Q: What does r2SCAN give for a Zn atom (bonded to 4 O; 4.00 Å from the defect) at an O vacancy holding two H (charge 0; as two H on metals; the missing O was bonded to 1 In, 1 Ga and 2 Zn; nearest metals Ga at 1.8 Å, Zn at 2.0 Å, In at 2.2 Å, Zn at 2.3 Å and In at 3.6 Å) in amorphous InGaZnO4 (cooled at 270 K/ps) (remark: not checked against measurements; a learned potential made the glass; with the core hole its sign may differ)?
A: The initial-state Zn 1s binding-energy shift (relative to its element's mean in the defect-free film) is -0.42 eV and the initial-state Zn 1s binding-energy shift (relative to the same atom without the defect) is 0.03 eV.